Simulation summary

formula; space group; case; functional; remark; result
Ir atom dissolved interstitially in amorphous La2Hf2O7; -; q = +2, EF = Eg/2 above the VBM, average of the lowest-energy sites of all cells; r2SCAN; "not checked against measurements; a learned potential made the glass; the glass settled further in some cells"; "solution energy (against bulk Ir) 3.10 eV; solution energy (against a free Ir atom) -4.00 eV"
Zr; P63/mmc; Pt on Zr's site; RPBE on r2SCAN geometries; not checked against measurements; solution energy (against bulk Pt) -1.19 eV
Ti atom dissolved interstitially in amorphous Al2O3; -; q = +1, EF = Eg/2 above the VBM, average of the lowest-energy sites of all cells; HSE06 on r2SCAN geometries; "not checked against measurements; a learned potential made the glass; charge or spin leaves the guest in some cells; an electronic state is unsure"; solution energy (against a free Ti atom) -4.36 eV
Ti2N (dititanium nitride); P4_2/mnm; substitutional cadmium on the titanium site; RPBE on r2SCAN geometries; not checked against measurements; solution energy (against bulk Cd and bulk Ti) 4.02 eV
TiTaN2; I41/amd; O trapped at a vacancy of Ti, O next to 1 Ti and 2 Ta and 3 N, including the vacancy's formation, O taken from H2O with release of H2, removed Ti referred to the pure element; RPBE on rescaled r2SCAN geometries; "not checked against measurements; the real crystal is probably full of vacancies, unlike this ideal one"; "solution energy (without zero-point energy) 3.93 eV; solution energy (with zero-point energy from r2SCAN) 3.75 eV"
Ta2N (tantalum heminitride); P-31m; substitutional gallium on the nitrogen site, lowest-energy inequivalent site, rich limits bounded by the elemental phases or spontaneous vacancy formation, competing compounds not considered; PBEsol on r2SCAN geometries; not checked against measurements; "solution energy (Ta-rich, Ga from bulk Ga) 3.50 eV; solution energy (N-rich, Ga from bulk Ga) 6.67 eV"
ZrSi2 (zirconium disilicide); Cmcm; substitutional titanium on the zirconium site; optB86b-vdW on r2SCAN geometries; not checked against measurements; solution energy (against bulk Ti and bulk Zr) 0.57 eV
Mo3Si; Pm-3n; Ca on Mo's site, rich limits set by the pure elements or spontaneous vacancies, ignoring other compounds; PBEsol on r2SCAN geometries; not checked against measurements; "solution energy (Mo-rich, Ca from bulk Ca) 2.70 eV; solution energy (Si-rich, Ca from bulk Ca) 2.21 eV"
Ni2Si (dinickel silicide); Pnma; substitutional manganese on the nickel site, lowest-energy inequivalent site, rich limits bounded by the elemental phases or spontaneous vacancy formation, competing compounds not considered; RPBE on r2SCAN geometries; not checked against measurements; "solution energy (Ni-rich, Mn from bulk Mn) 0.58 eV; solution energy (Si-rich, Mn from bulk Mn) -0.19 eV"
Rh atom dissolved interstitially in amorphous TiSi2O6; -; q = +3, EF = Eg/2 above the VBM, average of the lowest-energy sites of all cells; r2SCAN; "not checked against measurements; a learned potential made the glass"; "solution energy (against bulk Rh) 3.32 eV; solution energy (against a free Rh atom) -2.09 eV"
an extra Sb atom in amorphous NbN; -; relaxed from the largest voids, mean over sites; PBEsol on r2SCAN geometries; "not checked against measurements; a learned potential made the glass; an estimate, as the glass settled further at some sites; the glass settled further at some sites"; solution energy (against bulk Sb) 1.27 eV
Ti5Si3 (pentatitanium trisilicide); P6_3/mcm; argon trapped by the titanium vacancy, lowest of the inequivalent Ti sites, Ar with 5 Ti and 3 Si neighbours, vacancy formation included, Ar referenced to Ar gas, removed Ti to the pure element; PBEsol on rescaled r2SCAN geometries; not checked against measurements; "solution energy (without zero-point energy) 6.64 eV; solution energy (with zero-point energy from r2SCAN) 6.67 eV"
TiSi2; Cmcm; interstitial Be; PBEsol on r2SCAN geometries; not checked against measurements; solution energy (against bulk Be) 1.72 eV
Ir atom dissolved interstitially in amorphous GeSe2; -; q = -1, EF = Eg/2 above the VBM, average of the lowest-energy sites of all cells; DD-PBE0 on r2SCAN geometries; "not checked against measurements; a learned potential made the glass; the guest binds to a flaw of the glass in some cells"; solution energy (against a free Ir atom) -7.25 eV
an extra W atom in amorphous HfAl2O5; -; charge +4, Fermi level at mid-gap, mean over cells' lowest sites; r2SCAN; "not checked against measurements; a learned potential made the glass"; "solution energy (against bulk W) 2.53 eV; solution energy (against a free W atom) -5.39 eV"
ZrC (zirconium(IV) carbide); Fm-3m; substitutional silver on the zirconium site, chemical-potential range limited by precipitation of the pure elements or by vacancies forming spontaneously, without other compounds as competing phases; RPBE on r2SCAN geometries; not checked against measurements; "solution energy (Zr-rich, Ag from bulk Ag) 6.17 eV; solution energy (C-rich, Ag from bulk Ag) 5.29 eV"
Ga atom dissolved interstitially in amorphous Ta39Al14N47; -; initially placed in the largest voids and relaxed, averaged over sites; RPBE on r2SCAN geometries; "not checked against measurements; a learned potential made the glass"; solution energy (against bulk Ga) 1.76 eV
amorphous TiSi2O6 network; -; one Kr atom, min.-energy site, 1 cell, d(center–nearest atom) = 3.07 Å in pristine glass, min. contact d(Kr···O) = 3.17 Å; r2SCAN on r2SCAN+rVV10 geometries; "not checked against measurements; a learned potential made the glass"; solution energy (from the free gas, negative if bound) -0.02 eV
Ta2C (ditantalum carbide); P-3m1; interstitial chlorine, lowest-energy site, Cl referenced to HCl with H2 as by-product; PBEsol on rescaled r2SCAN geometries; "not checked against measurements; the lowest interstitial has a host atom off its site, which may take a high barrier to reach; in the undisturbed crystal it would dissolve less, bind to vacancies more strongly and perhaps move faster"; "solution energy (without zero-point energy) 4.58 eV; solution energy (with zero-point energy from r2SCAN) 4.60 eV"
Ta5N6; P63/mcm; interstitial V; r2SCAN; "not checked against measurements; the ideal crystal is unstable in this method"; solution energy (against bulk V) 0.66 eV
NiSi2; Fm-3m; interstitial Sn; optB86b-vdW on r2SCAN geometries; "not checked against measurements; it pushes an atom of Si off its site"; solution energy (against bulk Sn) 4.93 eV
Pd2Si (dipalladium silicide); P-62m; substitutional beryllium on the silicon site, lowest-energy inequivalent site, rich limits bounded by the elemental phases or spontaneous vacancy formation, competing compounds not considered; r2SCAN; not checked against measurements; "solution energy (Pd-rich, Be from bulk Be) -1.34 eV; solution energy (Si-rich, Be from bulk Be) 0.73 eV"
NbB2 (niobium diboride); P6/mmm; substitutional germanium on the niobium site; PBEsol on r2SCAN geometries; not checked against measurements; solution energy (against bulk Ge and bulk Nb) 5.07 eV
Sr atom dissolved interstitially in amorphous AlN; -; q = +2, EF = Eg/2 above the VBM, average of the lowest-energy sites of all cells; HSE06 on r2SCAN geometries; "not checked against measurements; a learned potential made the glass; the glass settled further in some cells"; solution energy (against a free Sr atom) -1.71 eV
HfC (hafnium(IV) carbide); Fm-3m; substitutional gallium on the carbon site, chemical-potential range limited by precipitation of the pure elements or by vacancies forming spontaneously, without other compounds as competing phases; PBEsol on r2SCAN geometries; not checked against measurements; "solution energy (Hf-rich, Ga from bulk Ga) 2.46 eV; solution energy (C-rich, Ga from bulk Ga) 3.68 eV"
an extra W atom in amorphous HfO2; -; charge +4, Fermi level at mid-gap, mean over cells' lowest sites; r2SCAN+rVV10 on r2SCAN geometries; "not checked against measurements; a learned potential made the glass"; "solution energy (against bulk W) 1.27 eV; solution energy (against a free W atom) -7.08 eV"
ZrN; Fm-3m; S trapped at a vacancy of N, S next to 6 Zr, including the vacancy's formation, S taken from H2S with release of H2, removed N referred to the pure element; PBEsol on rescaled r2SCAN geometries; not checked against measurements; "solution energy (without zero-point energy) 2.76 eV; solution energy (with zero-point energy from r2SCAN) 2.70 eV"
AlTiN2; I4_1/amd; substitutional bismuth on the aluminum site, alloy with an ordered atomic arrangement; r2SCAN; not checked against measurements; solution energy (against bulk Bi and bulk Al) 9.23 eV
Ti atom dissolved interstitially in amorphous HfAl2O5; -; q = +1, EF = Eg/2 above the VBM, average of the lowest-energy sites of all cells; r2SCAN; "not checked against measurements; a learned potential made the glass; charge or spin leaves the guest in some cells; the glass settled further in some cells"; "solution energy (against bulk Ti) 0.32 eV; solution energy (against a free Ti atom) -4.32 eV"
WN (tungsten mononitride); Pm-3m; substitutional iron on the tungsten site, chemical-potential range limited by precipitation of the pure elements or by vacancies forming spontaneously, without other compounds as competing phases; r2SCAN; not checked against measurements; "solution energy (W-rich, Fe from bulk Fe) 1.72 eV; solution energy (N-rich, Fe from bulk Fe) 0.76 eV"
Ru2Al3; I4/mmm; Sb on Ru's site, rich limits set by the pure elements or spontaneous vacancies, ignoring other compounds; PBEsol on r2SCAN geometries; not checked against measurements; "solution energy (Ru-rich, Sb from bulk Sb) 2.96 eV; solution energy (Al-rich, Sb from bulk Sb) 1.28 eV"
Ta2AlC; P63/mmc; Sn on C's site; optB86b-vdW on r2SCAN geometries; not checked against measurements; solution energy (against bulk Sn and diamond) 9.00 eV